First-principles data

crystal	system	method	remark	lower limit of log10 of the uptake rate on H-terminated Si(110) over that on HfO2 (250 °C)	lower limit of log10 of the uptake rate on H-terminated Si(110) over that on HfO2 (400 °C)	lower limit of log10 of the uptake rate on H-terminated Si(110) over that on HfO2 (550 °C)	upper limit of log10 of the uptake rate on H-terminated Si(110) over that on HfO2 (250 °C)	upper limit of log10 of the uptake rate on H-terminated Si(110) over that on HfO2 (400 °C)	upper limit of log10 of the uptake rate on H-terminated Si(110) over that on HfO2 (550 °C)
Si(110), with one H on each top Si atom versus amorphous HfO2 with 6.7 OH per nm²	initial uptake of MoO2Cl2 with no inhibitor, precursor at 10 Pa	transition-state theory on optB88-vdW//r2SCAN+rVV10 (no better than guessing on published processes)	r2SCAN+rVV10 missed its lab check on sticking probabilities; first steps on ideal surfaces, not a film's selectivity; one patch of a glass that a learned potential made; the limits are for a further step that takes 1 s or no time; this approach missed its lab check on selectivity; uptake on H-terminated Si(110) is rough	-10.6	-9.2	-8.2	-9	-8	-7.2